Calculated properties

With HSE06 hybrid DFT, we obtain for a silicon interstitial (Si_i) in c-silicon (charge -1, spin 1/2, about C2v symmetry, nucleus: Si with 4 Si at 2.35 to 2.36 Å, 6.72 Å from the atom with the most spin, mean of 4 alike) (remark: probably depends on the cell's size; sensitive to the k-mesh; rough, as it's sensitive to the k-mesh; the isotropic part lacks core polarization) a smallest-magnitude principal value of the ²⁹Si hyperfine tensor of -6.10 MHz, a ²⁹Si hyperfine parameter A_2 (principal values ordered by magnitude) of -6.31 MHz and a largest-magnitude principal value of the ²⁹Si hyperfine tensor of -7.06 MHz.
Calculations on the nitrogen interstitial paired with the oxygen interstitial (N_i–O_i) in 4H-silicon carbide (P63mc, no. 186) (4H polytype, charge +2, spin 1/2, about Cs symmetry, nucleus: Si with 1 N at 1.68 Å, 1 O at 1.74 Å and 2 C at 1.77 Å, 1.68 Å from the atom with the most spin) with HSE06 hybrid DFT (remark: the isotropic part lacks core polarization) yield a smallest-magnitude principal value of the ²⁹Si hyperfine tensor of 19.3 MHz, a ²⁹Si hyperfine parameter A_2 (principal values ordered by magnitude) of 20.6 MHz and a largest-magnitude principal value of the ²⁹Si hyperfine tensor of 20.8 MHz.
With HSE06 hybrid DFT, we obtain for a substitutional arsenic impurity at the silicon site (As_Si) in low quartz (silicon dioxide) (charge 0, spin 1/2, about C2 symmetry, nucleus: Si with 4 O at 1.61 to 1.62 Å, 4.73 Å from the atom with the most spin, mean of 2 alike) (remark: this charge is never the stable one; the isotropic part lacks core polarization) a smallest-magnitude principal value of the ²⁹Si hyperfine tensor of 0.14 MHz, a ²⁹Si hyperfine parameter A_2 (principal values ordered by magnitude) of 0.53 MHz and a largest-magnitude principal value of the ²⁹Si hyperfine tensor of 0.56 MHz.
Calculations on Ge on Si's site in β-Si3N4 (P63/m) (charge -1, spin 1/2, about Cs symmetry, nucleus: Si with 4 N at 1.73 to 1.74 Å, 4.51 Å from the atom with the most spin) with HSE06 hybrid DFT (remark: this charge is never the stable one; the isotropic part lacks core polarization) yield a smallest-magnitude principal value of the ²⁹Si hyperfine tensor of -18.2 MHz, a ²⁹Si hyperfine parameter A_2 (principal values ordered by magnitude) of -18.2 MHz and a largest-magnitude principal value of the ²⁹Si hyperfine tensor of -20.9 MHz.